Simulation summary

hydroxylated α-cristobalite SiO2(101) (single silanols, 4.9 OH/nm²), band of the twist of CH2 bonded to C and Zn (mixed with the rock of CH3 bonded to C; one mode per cell) at the reacting site after the step Hf-O-H* + ZnEt2 → Hf-O-ZnEt* + C2H6 (earlier: HfCl4 binds at O-H and loses Cl as HCl, then H2O replaces the grafted group's Cl with OH, releasing HCl (three times)), 1.6 nm² cell / rev-vdW-DF2 (remark: not checked against measurements; the product may have lower forms) / infrared intensity (per cell, field normal to the surface) 1.5 km/mol